5-atom Pd cluster on the bare TiN(100) surface, unreacted on the surface by DFT (PBEsol) (remark: the same calculation in r2SCAN+rVV10 missed its lab check) => energy of the heaped or upright form less the flat-lying form -0.71 eV
3-atom W nucleus on a substrate-free MoS2 monolayer with one S vacancy for every 16 top S sites, unreacted on the surface by DFT (PBEsol) (remark: the same calculation in r2SCAN+rVV10 missed its lab check; rests on an intact structure that is metastable against reacting with the surface; the flat form isn't level) => energy of the heaped or upright form less the flat-lying form 0.77 eV
Ru_3 on clean α-Al2O3(0001), unreacted on the surface by rev-vdW-DF2 (remark: the same calculation in r2SCAN+rVV10 missed its lab check; the flat form isn't level) => energy of the heaped or upright form less the flat-lying form 0.23 eV